Computed values

beryllium chloride (P3_121, #152)
functional: DFT-PBEsol
calculated band gap: 6.50 eV

rock-salt NaBr (Fm-3m)
functional: GW (G0W0@PBE)
calculated band gap: 6.83 eV
experimental value: band gap = 7.5 eV (rock-salt, approximate)

tetragonal magnesium hydride, under +4.5% shear between [001] and [100]
functional: GW (G0W0@LDA)
calculated band gap: 5.41 eV

hexagonal sodium antimonide (P6_3/mmc, #194)
functional: PBE0@PBE
calculated band gap: 1.60 eV
experimental value: band gap = 1.1 eV (hexagonal, Na3As type, n-type)

layered LiRhO2, (0001) plane strained biaxially by -1%
functional: MS2
calculated band gap: 2.21 eV

GaAlN2 (P4/mmm)
functional: GW (G0W0@PBEsol)
calculated band gap: 2.36 eV

SrCaCd4P4 (C2/m, #12)
functional: HSE06@PBE
calculated band gap: 1.58 eV

NaLi3S2 (Pn-3m, #224)
functional: DFT-PBEsol
calculated band gap: 3.35 eV

CoSi (P213), on the lattice of TcSi
functional: revTPSS
calculated band gap: 0.00 eV

ScIn2AlN4 (Cmmm)
functional: rev-vdW-DF2
calculated band gap: 1.00 eV

pyrite-type nickel diarsenide (Pa-3, #205)
functional: DFT-PBEsol
calculated band gap: 0.00 eV
experimental value: NiAs2 (β, rammelsbergite, marcasite type, Pnnm): band gap = 0.05 eV (ceramic, approximate thermal gap from 400-500 K data, sintered sample, resistivity versus temperature)

ScAlN2 (P4/mmm, #123)
functional: B3LYP
calculated band gap: 2.29 eV

greenockite (cadmium sulfide)
functional: GLLB-SC
calculated band gap: 2.46 eV
experimental value: band gap = 2.42 eV (hexagonal)

In2AlAs2Sb (I-4m2), on the lattice of In2GaAs2Sb
functional: DFT (r2SCAN)
calculated band gap: 0.41 eV

B1 calcium sulfide
functional: WC
calculated band gap: 2.15 eV
experimental value: band gap = 4.43 eV (NaCl type, single crystal, 2 K, indirect, X conduction band to Γ valence band)

fluorite-type strontium fluoride, pressurized to 15 GPa
functional: GW (G0W0@PBE)
calculated band gap: 11.01 eV

ZrPtGe (F-43m), -1% biaxial strain in the (111) plane
functional: DFT-PBEsol
calculated band gap: 1.21 eV

NiAs-type palladium monotelluride, (0001) plane strained biaxially by +0.75%
functional: WC
calculated band gap: 0.00 eV
experimental value: unstrained PdTe (NiAs type, P63/mmc): band gap = 0 eV (a metal, no gap)

HfZrNi4Si4 (Cmmm, #65)
functional: DFT (LDA)
calculated band gap: 0.00 eV

wurtzite BeO (P63mc)
functional: HSEsol
calculated band gap: 9.42 eV
experimental value: band gap = 10.59 eV (ground-state structure, not zinc-blende)

zinc oxide (F-43m, #216)
functional: rSCAN
calculated band gap: 1.15 eV
experimental value: band gap = 3.27 eV (zinc blende)

rutile tin dioxide (P4_2/mnm, #136), pressurized to 3 GPa
functional: DFT-PBEsol
calculated band gap: 0.99 eV
experimental value: SnO2 (P42/mnm): band gap = 3.7 eV (n-type)

InGaP2 (P4/mmm, #123)
functional: DFT-PBE
calculated band gap: 0.00 eV
experimental value: InGaP2 (phase not stated): band gap = 1.8 eV

boron antimonide (F-43m, #216)
functional: HSE06@PBE
calculated band gap: 1.23 eV